At the r2SCAN+rVV10 level, I/W(110) with 10.6 I atoms nm⁻² adsorbed on the originally clean surface (0.85 nm² surface cell) (remark: a rebuilt layer, which a real surface needn't reach; from a provisional projection) shows a mean W–W back-bond ICOHP before modification (intact bonds, lifted surface W bonded to 5 added I) of -2.57 eV and an average ICOHP per intact back bond to W on the modified surface (raised surface W coordinated by 5 added I) of -1.86 eV.